{"formula": "MgCdZnHgS4", "sg": "I-4", "xc": "PET-OMAD-S (machine-learned potential)", "K_0 [GPa]": 62}
{"formula": "RbLaTl2Br6", "sg": "R3", "xc": "SevenNet-l3i5 (machine-learned potential)", "K_0 [GPa]": 13}
{"formula": "Sn₄MnTe₄Se", "sg": "I4, No. 79", "xc": "MACE-MPA-0 (machine-learned potential)", "K_0 [GPa]": 38}
{"formula": "Ru₅V₃", "sg": "Pbam, No. 55", "xc": "DFT-PBEsol", "K_0 [GPa]": 287}
{"formula": "PtCo₂Hf₃Ge₃", "sg": "Amm2, No. 38", "xc": "SevenNet-l3i5 (machine-learned potential)", "K_0 [GPa]": 170}
{"formula": "ScCo2Ga3", "sg": "Cmcm", "xc": "MACE-MPA-0 (machine-learned potential)", "K_0 [GPa]": 111}
{"formula": "Zn₃Pt₃Sc₂Zr", "sg": "Amm2, No. 38", "xc": "PET-OMAD-S (machine-learned potential)", "K_0 [GPa]": 132}
{"formula": "In₂Y₆NO", "sg": "Fm3̄m, No. 225", "xc": "DFT-PBEsol", "K_0 [GPa]": 92}
{"formula": "Al₅Co₂Rh₂Ru", "sg": "Cm, No. 8", "xc": "PET-OMat-S (machine-learned potential)", "K_0 [GPa]": 186}
{"formula": "Zn₂CdSeTe₂", "sg": "I4̄m2, No. 119", "xc": "DFT-PBEsol", "K_0 [GPa]": 51}
{"formula": "Ti5Te", "sg": "Cmmm", "xc": "DFT-PBEsol", "K_0 [GPa]": 119}
{"formula": "BiMg₂N", "sg": "R3̄m, No. 166", "xc": "PET-MAD-S 1.6 (machine-learned potential)", "K_0 [GPa]": 67}
{"formula": "Ni₅CuSc₂Ge", "sg": "Cm, No. 8", "xc": "SevenNet-0 (machine-learned potential)", "K_0 [GPa]": 139}
{"formula": "Cs8Rb2KNaAs4", "sg": "Imm2", "xc": "PET-OMAD-S (machine-learned potential)", "K_0 [GPa]": 12}
{"formula": "Pb₃SnCs₄Br₁₂", "sg": "I4/m, No. 87", "xc": "MACE-MPA-0 (machine-learned potential)", "K_0 [GPa]": 17}
{"formula": "GaAl₇Zn₄Cu₈", "sg": "Fmm2, No. 42", "xc": "SevenNet-l3i5 (machine-learned potential)", "K_0 [GPa]": 103}